Computed values

We ran PBEsol + dilute-defect thermodynamics on YSi [Cmcm] (0.2 at.% excess Y) (remark: the same calculation in r2SCAN missed its lab check on diffusion in compounds) and found that its Q_eff for Y interstitial-mediated diffusion, ∥ b, 300 °C (E_f + Em) is 5.98 eV.